Simulation summary

Task: estimate the DFT-r2SCAN result for RhNiSc₂ (Fm-3m).
Answer: bulk modulus 132 GPa

Q: What does DFT-r2SCAN give for Ge₃SiO₈ (Cmmm)?
A: The bulk modulus is 266 GPa.

Q: What does DFT-r2SCAN give for PdTiGe (P-62m)?
A: The bulk modulus is 163 GPa.

Q: What does DFT-r2SCAN give for Al₂Zn₂Lu (Cmmm)?
A: The bulk modulus is 86 GPa.

Task: estimate the r2SCAN+rVV10 result for ZnCd₂MgPo₄ (I-42m).
Answer: bulk modulus 38 GPa

Task: estimate the DFT-PBE result for Ga₂NiTb (Cmmm).
Answer: bulk modulus 94 GPa

Q: What does DFT-r2SCAN give for PtTaSi (Pnma)?
A: The bulk modulus is 240 GPa.

Q: What does DFT-r2SCAN give for EuRu2As2 (I4/mmm)?
A: The bulk modulus is 81 GPa.

Task: estimate the DFT-r2SCAN result for NaPH₂ (Fddd).
Answer: bulk modulus 5 GPa

Q: What does DFT-r2SCAN give for TaInSr₂O₆ (Fm-3m)?
A: The bulk modulus is 166 GPa.

Q: What does DFT-r2SCAN give for Al₂Gd₃CN₃ (R3m)?
A: The bulk modulus is 138 GPa.

Task: estimate the DFT-r2SCAN result for SnLuLi (F-43m).
Answer: bulk modulus 56 GPa